Simulation summary

InGaZnO4 quenched into the amorphous state at 270 K ps⁻¹, Ga atom (bonded to 4 O; 3.47 Å from the defect) at an O vacancy holding two H (charge +2; as one H on metal and a hydroxyl; the missing O was bonded to 2 In and 2 Zn; nearest metals Zn at 1.7 Å, Zn at 1.9 Å, In at 2.9 Å, In at 3.4 Å and Ga at 3.5 Å)
functional: HSE06 on r2SCAN geometries
remark: such values missed their lab check; a learned potential made the glass; includes a lasting rearrangement of the glass
NQCC C_Q for Ga-71: -7.7 MHz

amorphous In-Ga-Zn oxide (In:Ga:Zn = 1:3:2), Ga atom (bonded to 4 O; 2.70 Å from the defect) at interstitial H (charge -1; as H on metal; nearest metals In at 1.8 Å, Ga at 2.7 Å, Ga at 2.7 Å, Zn at 2.8 Å and Zn at 2.9 Å)
functional: HSE06 on r2SCAN geometries
remark: such values missed their lab check; a learned potential made the glass; usually not the lowest form at this charge
NQCC C_Q for Ga-71: -13.1 MHz

amorphous In-Ga-Zn-O (In:Ga:Zn = 1:4:1), Ga atom (bonded to 5 O; to 4 O without the defect; 3.86 Å from the defect) at interstitial H (charge +1; as a hydroxyl; nearest metals Ga at 2.3 Å, Zn at 2.5 Å, Ga at 2.5 Å, Ga at 2.5 Å and Zn at 2.8 Å)
functional: HSE06 on r2SCAN geometries
remark: such values missed their lab check; a learned potential made the glass
NQCC C_Q for Ga-71: 10.8 MHz

amorphous Ga2O3, Ga atom (bonded to 4 O; 3.80 Å from the defect) at an O vacancy holding two H (charge +2; as one H on metal and a hydroxyl; the missing O was bonded to 3 Ga; nearest metals Ga at 1.8 Å, Ga at 1.9 Å, Ga at 2.2 Å, Ga at 2.8 Å and Ga at 2.9 Å)
functional: LAK on r2SCAN geometries
remark: such values missed their lab check; a learned potential made the glass
NQCC C_Q for Ga-71: -16.5 MHz

a-In-Ga-O (cation ratio In:Ga = 1:5), Ga atom (bonded to 4 O; 2.43 Å from the defect) at an O vacancy holding two H (charge +2; as one H on metal and a hydroxyl; the missing O was bonded to 1 In and 3 Ga; nearest metals Ga at 1.9 Å, Ga at 2.2 Å, Ga at 2.3 Å, In at 2.5 Å and Ga at 3.6 Å)
functional: LAK on r2SCAN geometries
remark: such values missed their lab check; a learned potential made the glass
NQCC C_Q for Ga-71: -20.4 MHz